Calculated properties

Compound & Space group & Theory & Remark & Formation energy [eV per atom] \\
\hline
HgLiRbF$_{6}$ & P312 & PET-MAD-S 1.6 (machine-learned potential) & - & -1.96 \\
LaGa3Al4O12 & Cm & WC & doubtful: it includes the strain energy of another functional's geometry & -2.66 \\